Simulation summary

| crystal | space group | case | theory | shear modulus [GPa] | Young's modulus [GPa] | experiment |
|---|---|---|---|---|---|---|
| Gd$_2$ZnSb$_4$ | I$\bar{4}$m2 | - | r²SCAN | 31 | 79 | - |
| antimony(III) oxide (Sb$_2$O$_3$) | P2$_1$ | - | r²SCAN+rVV10 | 13 | 33 | - |
| CsBeVO$_4$ | F$\bar{4}$3m | - | r²SCAN+rVV10 | 48 | 123 | - |
| Cs2ZrO3 | Cmcm | - | r²SCAN+rVV10 | 22 | 58 | - |
| Cs2KAs | P63/mmc | - | r²SCAN+rVV10 | 7 | 18 | - |
| Mg$_3$SiTe | P4/nmm | - | r²SCAN+rVV10 | 23 | 55 | - |
| LaIr$_3$PtBe$_4$ | I4mm | - | r²SCAN | 58 | 156 | - |
| CuRhTe | P4/nmm | - | r²SCAN+rVV10 | 20 | 57 | - |
| Y$_3$FeCrN$_5$ | Imm2 | - | r²SCAN | 118 | 290 | - |
| V$_2$NiC$_2$ | I4/mmm | - | r²SCAN | 149.2 | 375 | - |
| Tb$_2$CuAuZn$_2$ | Pmc2$_1$ | - | GGA-PBE | 18.6 | 52 | - |
| CsBr2F | P4/mmm | - | r²SCAN+rVV10 | 7 | 19 | - |
| RuRhIn2 | Fm-3m | no spin | r²SCAN | 86 | 223 | - |
| SmRh$_5$ | P6/mmm | - | GGA-PBE | 76 | 199 | - |
| Sc$_2$NiB$_2$ | Immm | - | r²SCAN | 104 | 254 | - |
| 2H-cuprous chromite | - | - | r²SCAN | 60 | 161 | - |
| KZn₂(BO₃)Cl₂ | R32 | - | r²SCAN+rVV10 | 14 | 36 | - |
| GdCo$_2$Ni$_4$Si$_4$ | Amm2 | - | r²SCAN | 94 | 242 | - |
| ZrFeP | Pnma | - | GGA-PBE | 121 | 302 | - |
| V7O3 | C2/m | - | r²SCAN | 98 | 247 | - |
| Bi$_2$SnSe$_4$ | R$\bar{3}$m | - | r²SCAN+rVV10 | 23 | 56 | - |
| Y2MgCd | Fm-3m | no spin | r²SCAN | 28 | 72 | - |
| Y$_2$MgHfS$_6$ | P2$_1$/c | - | r²SCAN | 38 | 97 | - |
| lead sesquioxide (Pb$_2$O$_3$) | Pmn2$_1$ | - | r²SCAN+rVV10 | 24 | 59 | - |
| V$_2$AlB$_6$ | R$\bar{3}$m | nonmagnetic calculation | r²SCAN | 201 | 479 | - |
| LuSbTe | P4/nmm | - | r²SCAN+rVV10 | 37 | 95 | - |
| PtF4 | Fdd2 | - | r²SCAN+rVV10 | 22 | 57 | - |
| titanium monoboride (TiB) | I4$_1$/amd | - | r²SCAN | 201 | 461 | TiB (phase not stated): Young's modulus 371 GPa (reinforcing phase in titanium alloy) |
| NbNi$_2$Zn | Fm$\bar{3}$m | - | r²SCAN | 51.2 | 141 | - |
| NaCu$_2$VO$_4$ | I$\bar{4}$2m | nonmagnetic calculation | r²SCAN | 23 | 65 | - |
| Ti2Cu2Sn | P4/mbm | - | r²SCAN | 57 | 151 | - |
| RuVO$_4$ | Cmmm | - | GGA-PBE | 110 | 286 | - |